DFT results

A Sn–Nb defect pair (Sn_Hf–Nb_Hf) in monoclinic HfO2 (charge -2, spin 1/2, about C1 symmetry, nucleus: O with 3 Hf at 2.07 to 2.32 Å and 1 Nb at 2.27 Å, 2.27 Å from the atom with the most spin) was studied in DD-PBE0 on HSE06 geometries, where its isotropic ¹⁷O HFCC equals -0.50 MHz, its anisotropic ¹⁷O hyperfine coupling constant b (A∥ = a + 2b) equals -3.32 MHz and its net spin within the atom's Voronoi cell equals 0.031 electrons. Cd on Al's site in α-Al2O3 [R-3c] (charge +1, spin 1, about C3 symmetry, nucleus: O with 3 Al at 1.88 to 2.01 Å and 1 Cd at 2.15 Å, with the most spin, mean of 3 alike) was studied in r2SCAN on HSE06 geometries (remark: in a test radical the isotropic part was over 25% off the all-electron value), where its isotropic ¹⁷O HFCC equals -20.6 MHz and its anisotropic ¹⁷O hyperfine coupling constant b (A∥ = a + 2b) equals -21.1 MHz.